arsenic monoxide (AsO) in P1̄ by OFR2 => density of states within about 0.4 eV of the Fermi level 0.130 states/eV per atom
Ba2AlNbO6 in Fm-3m by r2SCAN (remark: doubtful) => mean electron effective mass 1.08 electron masses
Cs₂SrCdCl₆ in Fm3̄m, biaxial ε∥ = -0.8%, (110) plane by r2SCAN+D4 (remark: without LO-TO splitting) => highest zone-center phonon frequency 292 cm⁻¹
Sn₃PbSi₂ in Imm2, at the lattice parameters of Sn₃GeSi₂ by r2SCAN => mean distance to the nearest neighbour 2.588 Å, mean distance from the Pb site to its 4 nearest neighbours 2.676 Å